Crystal; Space group; System; Theory; Result
NbHfCN; R3m; (11-20) face, thickness t = 7.9 Å; PBEsol; density of states within about 0.2 eV of the Fermi level 0.419 states/eV per atom
Sc2YAlSi4O14; C2; -; PBEsol; calculated band gap 4.34 eV
Cu3Ni2Co; Pmmm; (110) face, thickness t = 4.1 Å; PBE; surface energy 1.65 J/m²
Ga3In2Sb5; Imm2; (100) face, thickness t = 6.7 Å; r2SCAN; "mean distance to the nearest neighbour 2.690 Å; distance between the film's outermost nuclei 5.197 Å; shortest distance between two atoms 2.632 Å"
chalcopyrite copper aluminum disulfide; I-42d; (110) face, thickness t = 7.4 Å; PBEsol; ionization potential 5.58 eV
Ni3Cu3Se5S; P3m1; -; SevenNet-l3i5 (machine-learned potential); "shear modulus (Hill average) 6.73 GPa; Young's modulus (Hill average) 19.61 GPa; elastic constant C11 90.25 GPa; elastic constant C12 83.31 GPa; elastic constant C13 49.61 GPa; elastic constant C33 120.8 GPa"
Zn4ScNaN4; P2/m; -; PBE+U; hole mass (harmonic mean over directions) 0.412 m_e
Cd4ZnMg3S8; Pm; -; LDA; calculated band gap 1.72 eV
VZrTe8; P422; -; PBEsol; formation energy -0.40 eV per atom
ZrHfN2Cl2; R3m; isolated sheet, number of layers: 2; r²SCAN+rVV10; electron affinity 4.56 eV
MoSeTe; P-3m1; isolated sheet, number of layers: 3; PBE+D3(BJ); "mean distance to the nearest neighbour 2.598 Å; height between the outermost atoms 16.77 Å; mean spacing of the layers 6.633 Å"
NbTaN; P4/nmm; (100) face, thickness t = 6.3 Å; PBE; surface energy 2.40 J/m²